First-principles data

Hf2ZrMo [P4/mmm]
functional: r2SCAN meta-GGA
remark: metallic, and in good metals electrons carry most of the heat
bulk over shear modulus: 3.40
longitudinal sound speed: 3.84 km/s
transverse sound speed: 1.77 km/s
mean sound speed: 1.99 km/s
Debye temperature: 216 K
minimum lattice thermal conductivity: 0.55 W/(m K)

La3AuSnSe7 [P63]
functional: r2SCAN+rVV10
bulk over shear modulus: 1.98
longitudinal sound speed: 3.77 km/s
transverse sound speed: 2.07 km/s
mean sound speed: 2.31 km/s
Debye temperature: 230 K
minimum lattice thermal conductivity: 0.50 W/(m K)

orthorhombic gadolinium orthoferrite [Pnma]
functional: r2SCAN+U
bulk over shear modulus: 2.18
longitudinal sound speed: 6.41 km/s
transverse sound speed: 3.42 km/s
mean sound speed: 3.82 km/s
Debye temperature: 503 K
minimum lattice thermal conductivity: 1.4 W/(m K)

orthorhombic K2FeC4O4 [Fddd]
functional: r2SCAN meta-GGA
bulk over shear modulus: 2.97
longitudinal sound speed: 3.88 km/s
transverse sound speed: 1.87 km/s
mean sound speed: 2.10 km/s
Debye temperature: 245 K
minimum lattice thermal conductivity: 0.65 W/(m K)

La2C2Cl [C2/c]
functional: r2SCAN meta-GGA
remark: metallic, and in good metals electrons carry most of the heat
bulk over shear modulus: 2.04
longitudinal sound speed: 4.22 km/s
transverse sound speed: 2.30 km/s
mean sound speed: 2.56 km/s
Debye temperature: 276 K
minimum lattice thermal conductivity: 0.64 W/(m K)

monoclinic yttrium oxytungstate
functional: r2SCAN meta-GGA
bulk over shear modulus: 2.08
longitudinal sound speed: 6.31 km/s
transverse sound speed: 3.42 km/s
mean sound speed: 3.82 km/s
Debye temperature: 490 K
minimum lattice thermal conductivity: 1.4 W/(m K)

orthorhombic BaCu(SeO3)2 [Pmn21]
functional: r2SCAN meta-GGA
bulk over shear modulus: 1.98
longitudinal sound speed: 3.95 km/s
transverse sound speed: 2.17 km/s
mean sound speed: 2.42 km/s
Debye temperature: 287 K
minimum lattice thermal conductivity: 0.73 W/(m K)

rhombohedral lanthanum gold aluminum silicide (La2AuAl6Si4) [R-3m]
functional: r2SCAN meta-GGA
remark: metallic, and in good metals electrons carry most of the heat
bulk over shear modulus: 1.73
longitudinal sound speed: 5.76 km/s
transverse sound speed: 3.29 km/s
mean sound speed: 3.66 km/s
Debye temperature: 395 K
minimum lattice thermal conductivity: 0.90 W/(m K)

hexagonal intermetallic SrCu2Au3 [P6/mmm]
functional: r2SCAN meta-GGA
remark: metallic, and in good metals electrons carry most of the heat
bulk over shear modulus: 3.21
longitudinal sound speed: 3.48 km/s
transverse sound speed: 1.63 km/s
mean sound speed: 1.84 km/s
Debye temperature: 204 K
minimum lattice thermal conductivity: 0.52 W/(m K)

monoclinic VN2F4 [P2/m]
functional: r2SCAN+U+rVV10
bulk over shear modulus: 2.08
longitudinal sound speed: 3.30 km/s
transverse sound speed: 1.79 km/s
mean sound speed: 2.00 km/s
Debye temperature: 242 K
minimum lattice thermal conductivity: 0.63 W/(m K)

AgAu6Al2 [Amm2]
functional: r2SCAN meta-GGA
remark: metallic, and in good metals electrons carry most of the heat
bulk over shear modulus: 3.98
longitudinal sound speed: 3.10 km/s
transverse sound speed: 1.34 km/s
mean sound speed: 1.52 km/s
Debye temperature: 172 K
minimum lattice thermal conductivity: 0.46 W/(m K)

HoH2 [Fm-3m]
functional: r2SCAN meta-GGA
remark: metallic, and in good metals electrons carry most of the heat
bulk over shear modulus: 1.49
longitudinal sound speed: 4.60 km/s
transverse sound speed: 2.73 km/s
mean sound speed: 3.03 km/s
Debye temperature: 402 K
minimum lattice thermal conductivity: 1.1 W/(m K)